DFT results

crystal, system, functional, remark, ¹⁷O NMR quadrupolar coupling parameter C_Q [MHz], EFG tensor asymmetry
amorphous InGaZnO4 (cooled at 270 K/ps), "O atom (bonded to 2 In and 1 Ga; to 3 In and 1 Ga without the defect; 2.19 Å from the defect) at an O vacancy (charge 0; the missing O was bonded to 2 In and 1 Ga; nearest metals Ga at 1.1 Å, In at 2.0 Å, In at 3.0 Å, Zn at 3.2 Å and In at 3.6 Å)", r²SCAN, such values missed their lab check; a learned potential made the glass; includes a lasting rearrangement of the glass, 4.70, 0.31